[GGA-PBEsol] Zr3Ta2 (P3m1): enthalpy of formation = 0.21 eV atom⁻¹
[r²SCAN] ZrGeO₄ (I4₁/a): calculated smallest direct gap = 4.726 eV
[WC] Mo₂Nb (P3̄m1) (remark: doubtful): ⟨vF⟩ = 7.383 10⁵ m/s
[TPSS] SnNiCuAg (F4̄3m) (remark: doubtful: it includes the strain energy of another functional's geometry): enthalpy of formation = 0.11 eV atom⁻¹
[GGA-PBEsol] ordered Hf₀.₄Ti₀.₆O₂ (C2/m): density ρ = 7.475 g cm⁻³, mean nearest-neighbour distance = 2.023 Å, cell length a = 10.76 Å, cell length b = 4.905 Å, lattice constant c = 7.664 Å, cell angle beta (conventional cell) = 133.5 °
[GGA-PBE] HfSiO₄ (Ima2), +1% uniaxial strain along [100], other dimensions held: mean nearest-neighbour distance = 1.733 Å, shortest Hf–X distance (X in the first shell) = 1.921 Å, longest center-to-vertex distance in the Hf coordination polyhedron = 1.959 Å
[LDA] WReS3Te (P3m1): magnetic moment per atom = 0.00 μB/atom
[GGA-PBE] CrNaCs₂F₆ (Fm3̄m): density ρ = 4.385 g cm⁻³, mean nearest-neighbour distance = 2.242 Å, cell length a = 8.832 Å, ⟨dNN⟩ (Cs site, 12-fold coordination) = 3.133 Å; vs lab value: a = 8.706 Å (cubic elpasolite, high-pressure form)
[HSE06@PBE] CaCsI₂Br (Pmmm), +2% biaxial strain in the (001) plane, other dimensions held: calculated smallest direct gap = 4.717 eV
[GGA-PBE] ordered In₀.₅Al₀.₅Sb (P4̄m2), +1% uniaxial strain along [100]: average volume per atom = 33.0 Å^3/atom
[MACE-MPA-0 (machine-learned potential)] SnGe4Si (P3m1): lowest zone-centre optic mode frequency (negative when imaginary) = 51.45 cm⁻¹
[LDA] InCr₂ (I4/mmm), +3.6% shear strain between [100] and [001]: DOS within ~0.2 eV of EF = 0.934 states/eV per atom, ⟨vF⟩ = 2.751 10⁵ m/s, E_strain = 5.418 meV/atom, τ = 3.481 GPa
[r²SCAN] NbTiSr₂O₆ (I4/m), -2% uniaxial strain along [100]: average volume per atom = 12.4 Å^3/atom
[LDA] NiCuAl2 (P4/mmm): DOS within ~0.2 eV of EF = 0.212 states/eV per atom, ⟨vF⟩ = 9.572 10⁵ m/s, G_VRH = 73.19 GPa, aggregate Young's modulus Y (VRH) = 191.3 GPa, elastic stiffness c11 = 216.9 GPa, elastic stiffness c12 = 140.8 GPa
[GW (G0W0 from PBE)] tetragonal TiBaO₃ (P4mm), on the lattice of PbTiO3: calculated energy band gap = 3.58 eV; vs lab value: unstrained TiBaO3 (P4mm): band gap = 3.1 eV (single crystal)
[LDA] ordered CuAl₀.₅Ga₀.₅O₂ (P3̄m1): G_VRH = 75.12 GPa, aggregate Young's modulus Y (VRH) = 198.5 GPa, elastic stiffness c11 = 283.1 GPa, elastic stiffness c12 = 87.53 GPa, elastic stiffness c13 = 109.5 GPa